First-principles data

LAK on r²SCAN geometries gives an O atom (bonded to 1 In and 2 Ga; 2.53 Å from the defect) at an O vacancy holding one H (charge -1; as H on metal; the missing O was bonded to 1 In and 2 Ga; nearest metals Ga at 1.9 Å, Ga at 1.9 Å, Zn at 3.0 Å, Ga at 3.1 Å and Ga at 3.2 Å) in amorphous indium gallium zinc oxide with an atomic ratio of In:Ga:Zn = 1:2:1 (remark: such values missed their lab check; a learned potential made the glass; it may ionize in a larger cell; metals trap two of the electrons, and in HSE06 such forms are almost never as stable as charge +1; includes a lasting rearrangement of the glass) a quadrupole coupling C_Q of ¹⁷O of 4.71 MHz.
DFT (r2SCAN) predicts that an O atom (bonded to 2 In and 2 Zn; 3.44 Å from the defect) at an O vacancy with one H 2.4 Å away (charge -1; as H on metal; the missing O was bonded to 1 In and 2 Zn; the metals nearest to the vacant site are Zn at 1.5 Å, Zn at 1.6 Å, In at 2.4 Å, Zn at 2.8 Å and Zn at 2.9 Å) in amorphous indium gallium zinc oxide with an atomic ratio of In:Ga:Zn = 5:1:6 (remark: such values missed their lab check; a learned potential made the glass; it may ionize in a larger cell; metals trap two of the electrons, and in HSE06 such forms are almost never as stable as charge +1) has a quadrupole coupling C_Q of ¹⁷O of 1.36 MHz and a field-gradient asymmetry η of 0.57.
LAK on r²SCAN geometries predicts that an O atom (bonded to 3 In and 1 Zn; 3.43 Å from the defect) at an O vacancy holding one H (charge -1; as H on metal; the missing O was bonded to 4 In; nearest metals In at 1.7 Å, In at 1.9 Å, In at 2.6 Å, In at 2.6 Å and In at 4.0 Å) in amorphous indium gallium zinc oxide with an atomic ratio of In:Ga:Zn = 10:1:1 (remark: such values missed their lab check; a learned potential made the glass; it may ionize in a larger cell; metals trap two of the electrons, and in HSE06 such forms are almost never as stable as charge +1) has a quadrupole coupling C_Q of ¹⁷O of -1.94 MHz.
DFT (r2SCAN) predicts that an O atom (bonded to 2 In and 2 Zn; 2.97 Å from the defect) at interstitial H (charge -1; as H on metal; nearest metals Zn at 1.6 Å, Zn at 1.7 Å, In at 2.9 Å, In at 3.3 Å and Zn at 3.6 Å) in indium zinc oxide (amorphous, 2 In per 1 Zn) (remark: such values missed their lab check; a learned potential made the glass; usually not the lowest form at this charge; includes a lasting rearrangement of the glass) has a quadrupole coupling C_Q of ¹⁷O of 1.67 MHz and a field-gradient asymmetry η of 0.23.
DFT (r2SCAN) gives an O atom (bonded to 1 In and 2 Ga at 1.85 to 2.08 Å) in indium gallium oxide (amorphous, 1 In per 5 Ga) (pristine, quenched model 3) (remark: such values missed their lab check; a learned potential made the glass) a quadrupole coupling C_Q of ¹⁷O of 5.40 MHz and a field-gradient asymmetry η of 0.87.
DFT (r2SCAN) gives an O atom (bonded to 1 In and 2 Ga; 3.23 Å from the defect) at interstitial H (charge +1; as a hydroxyl; nearest metals Ga at 2.5 Å, In at 2.7 Å, In at 2.8 Å, Ga at 3.1 Å and In at 3.1 Å) in indium gallium oxide (amorphous, 2 In per 1 Ga) (remark: such values missed their lab check; a learned potential made the glass; includes a lasting rearrangement of the glass) a quadrupole coupling C_Q of ¹⁷O of 5.05 MHz and a field-gradient asymmetry η of 0.75.
HSE06 on r²SCAN geometries predicts that an O atom (bonded to 1 In, 1 Ga and 2 Zn; 2.78 Å from the defect) at an O vacancy with one H 2.7 Å away (charge -1; as H on metal; the missing O was bonded to 1 In and 3 Zn; the metals nearest to the vacant site are In at 1.4 Å, Zn at 2.2 Å, Zn at 2.4 Å, Zn at 3.0 Å and In at 3.2 Å) in amorphous InGaZnO$_4$ (remark: such values missed their lab check; a learned potential made the glass; metals trap two of the electrons, and in HSE06 such forms are almost never as stable as charge +1; includes a lasting rearrangement of the glass) has a quadrupole coupling C_Q of ¹⁷O of 3.88 MHz.
HSE06 on r²SCAN geometries predicts that an O atom (bonded to 3 In and 1 Ga; to 3 In without the defect; 2.24 Å from the defect) at an O vacancy holding two H (charge +2; as one H on metal and a hydroxyl; the missing O was bonded to 1 In, 1 Ga and 1 Zn; nearest metals Zn at 1.9 Å, Ga at 1.9 Å, In at 2.3 Å, Ga at 3.3 Å and In at 3.7 Å) in amorphous indium gallium zinc oxide with an atomic ratio of In:Ga:Zn = 3:2:1 (remark: such values missed their lab check; a learned potential made the glass) has a quadrupole coupling C_Q of ¹⁷O of -1.97 MHz.
HSE06 on r²SCAN geometries gives an O atom (bonded to 4 In at 2.11 to 2.32 Å) in amorphous indium gallium zinc oxide with an atomic ratio of In:Ga:Zn = 2:3:1 (pristine, quenched model 5) (remark: such values missed their lab check; a learned potential made the glass) a quadrupole coupling C_Q of ¹⁷O of 4.62 MHz.
HSE06 on r²SCAN geometries gives an O atom (bonded to 3 Ga; to 2 Ga without the defect; 3.14 Å from the defect) at an O vacancy (charge 0; the missing O was bonded to 3 Ga; nearest metals Ga at 1.4 Å, Ga at 1.7 Å, Ga at 2.3 Å, Ga at 3.0 Å and Ga at 3.6 Å) in amorphous Ga$_2$O$_3$ (remark: such values missed their lab check; a learned potential made the glass) a quadrupole coupling C_Q of ¹⁷O of 5.10 MHz.
HSE06 on r²SCAN geometries gives an O atom (bonded to 4 In; 3.06 Å from the defect) at interstitial H (charge -1; as H on metal; nearest metals In at 1.8 Å, In at 2.3 Å, In at 2.4 Å, In at 3.6 Å and In at 3.7 Å) in indium zinc oxide (amorphous, 5 In per 1 Zn) (remark: such values missed their lab check; a learned potential made the glass; usually not the lowest form at this charge; includes a lasting rearrangement of the glass) a quadrupole coupling C_Q of ¹⁷O of 2.29 MHz.
HSE06 on r²SCAN geometries predicts that an O atom (bonded to 1 In and 2 Ga; 2.84 Å from the defect) at an O vacancy with one H 3.6 Å away (charge -1; as H on metal; the missing O was bonded to 3 In and 1 Ga; the metals nearest to the vacant site are Ga at 1.3 Å, In at 1.7 Å, In at 2.6 Å, In at 2.6 Å and In at 3.7 Å) in amorphous In-Ga oxide (In:Ga = 3:1) (remark: such values missed their lab check; a learned potential made the glass; metals trap two of the electrons, and in HSE06 such forms are almost never as stable as charge +1) has a quadrupole coupling C_Q of ¹⁷O of 5.88 MHz.
LAK on r²SCAN geometries gives an O atom (bonded to 2 Ga and 1 Zn; 2.69 Å from the defect) at an O vacancy holding two H (charge 0; as two H on metals; the missing O was bonded to 2 Ga and 1 Zn; nearest metals Ga at 1.7 Å, Ga at 1.9 Å, Zn at 2.0 Å, Ga at 3.0 Å and Ga at 3.2 Å) in gallium zinc oxide (amorphous, 5 Ga per 1 Zn) (remark: such values missed their lab check; a learned potential made the glass) a quadrupole coupling C_Q of ¹⁷O of 4.96 MHz.
HSE06 on r²SCAN geometries gives an O atom (bonded to 2 In and 2 Zn at 2.01 to 2.16 Å) in indium zinc oxide (amorphous, 1 In per 3 Zn) (pristine, quenched model 7) (remark: such values missed their lab check; a learned potential made the glass) a quadrupole coupling C_Q of ¹⁷O of -3.67 MHz.
HSE06 on r²SCAN geometries predicts that an O atom (bonded to 2 Ga and 1 Zn; 2.81 Å from the defect) at an O vacancy holding one H (charge -1; as H on metal; the missing O was bonded to 2 Ga and 1 Zn; nearest metals Ga at 1.7 Å, Zn at 2.0 Å, Ga at 2.5 Å, Zn at 3.0 Å and Ga at 3.1 Å) in gallium zinc oxide (amorphous, 2 Ga per 1 Zn) (remark: such values missed their lab check; a learned potential made the glass; metals trap two of the electrons) has a quadrupole coupling C_Q of ¹⁷O of 5.33 MHz.
DFT (r2SCAN) gives an O atom (bonded to 1 In and 2 Zn; 3.56 Å from the defect) at an O vacancy (charge +2; the missing O was bonded to 1 In and 2 Zn; nearest metals Zn at 2.0 Å, In at 2.1 Å, Zn at 2.4 Å, Zn at 3.4 Å and Zn at 3.4 Å) in indium zinc oxide (amorphous, 1 In per 1 Zn) (remark: such values missed their lab check; a learned potential made the glass; includes a lasting rearrangement of the glass) a quadrupole coupling C_Q of ¹⁷O of 4.78 MHz and a field-gradient asymmetry η of 0.15.
HSE06 on r²SCAN geometries predicts that an O atom (neighbours Ga at 1.82 Å (which has 4 O), Ga at 1.83 Å (4 O), In at 2.55 Å (5 O); 2.4 Å from the defect) at interstitial H (charge -1; as H on metal; nearest metals Ga at 1.8 Å, In at 2.0 Å, In at 2.1 Å, Ga at 3.0 Å and Ga at 3.6 Å) in indium gallium oxide (amorphous, 1 In per 2 Ga) (remark: such values missed their lab check; a learned potential made the glass; usually not the lowest form at this charge) has a quadrupole coupling C_Q of ¹⁷O of 6.36 MHz and a field-gradient asymmetry η of 0.48.
HSE06 on r²SCAN geometries predicts that an O atom (bonded to 4 In at 2.09 to 2.29 Å) (the higher in coupling of 2 such) in amorphous indium gallium zinc oxide with an atomic ratio of In:Ga:Zn = 5:1:3 (pristine, quenched model 6) (remark: such values missed their lab check; a learned potential made the glass) has a quadrupole coupling C_Q of ¹⁷O of 2.44 MHz.
DFT (r2SCAN) predicts that an O atom (bonded to 1 In and 2 Ga at 1.88 to 2.09 Å) in indium gallium oxide (amorphous, 1 In per 1 Ga) (pristine, quenched model 5) (remark: such values missed their lab check; a learned potential made the glass) has a quadrupole coupling C_Q of ¹⁷O of 4.60 MHz and a field-gradient asymmetry η of 0.09.
DFT (r2SCAN) gives an O atom (bonded to 2 In and 2 Zn; 3.63 Å from the defect) at two interstitial H from a split H2 (charge 0; as one H on metal and a hydroxyl; the metals nearest to either H are Zn at 1.6 Å, Zn at 2.5 Å, In at 2.6 Å, In at 2.6 Å and In at 2.8 Å) in amorphous indium gallium zinc oxide with an atomic ratio of In:Ga:Zn = 1:1:2 (remark: such values missed their lab check; a learned potential made the glass) a quadrupole coupling C_Q of ¹⁷O of -1.84 MHz and a field-gradient asymmetry η of 0.29.
LAK on r²SCAN geometries predicts that an O atom (neighbours Zn at 1.94 Å (which has 4 O), Ga at 1.99 Å (4 O), Zn at 2.09 Å (4 O), In at 2.16 Å (5 O); 2.35 Å from the defect) at an O vacancy holding one H (charge +1; as H on metal; the missing O was bonded to 2 Ga and 2 Zn; nearest metals Ga at 1.8 Å, Ga at 1.9 Å, Zn at 2.5 Å, Zn at 2.7 Å and Zn at 3.3 Å) in amorphous indium gallium zinc oxide with an atomic ratio of In:Ga:Zn = 1:1:4 (remark: such values missed their lab check; a learned potential made the glass; includes a lasting rearrangement of the glass) has a quadrupole coupling C_Q of ¹⁷O of 2.24 MHz and a field-gradient asymmetry η of 0.74.
HSE06 on r²SCAN geometries gives an O atom (bonded to 3 In; 1.88 Å from the defect) at interstitial H (charge -1; as a hydroxyl; nearest metals In at 2.5 Å, In at 2.6 Å, In at 2.8 Å, In at 2.9 Å and In at 3.0 Å) in amorphous In$_2$O$_3$ (remark: such values missed their lab check; a learned potential made the glass; it may ionize in a larger cell; metals trap two of the electrons, and in HSE06 such forms are almost never as stable as charge +1; includes a lasting rearrangement of the glass; the sign means little, as η is near 1) a quadrupole coupling C_Q of ¹⁷O of -2.46 MHz.
HSE06 on r²SCAN geometries gives an O atom (bonded to 1 In and 2 Ga; 2.88 Å from the defect) at an O vacancy (charge 0; the missing O was bonded to 2 In and 1 Ga; nearest metals Ga at 1.6 Å, In at 1.8 Å, In at 2.5 Å, In at 3.3 Å and In at 3.5 Å) in amorphous indium gallium zinc oxide with an atomic ratio of In:Ga:Zn = 4:1:1 (remark: such values missed their lab check; a learned potential made the glass) a quadrupole coupling C_Q of ¹⁷O of 5.10 MHz.
LAK on r²SCAN geometries predicts that an O atom (bonded to 1 In and 3 Zn; 3.64 Å from the defect) at an O vacancy (charge 0; the missing O was bonded to 4 Zn; nearest metals Zn at 1.4 Å, Zn at 1.6 Å, Zn at 1.7 Å, Zn at 2.3 Å and Zn at 3.1 Å) in indium zinc oxide (amorphous, 1 In per 2 Zn) (remark: such values missed their lab check; a learned potential made the glass) has a quadrupole coupling C_Q of ¹⁷O of -1.45 MHz.